GGA-PBEsol run on titanium(IV) oxide (Pnma) (remark: doubtful: it includes the strain energy of another functional's geometry) finished: energy relative to the anatase structure = 52.40 meV/atom
GGA-PBEsol run on fluorite-type SiO2 (Fm-3m) finished: energy relative to the anatase structure = 994.9 meV/atom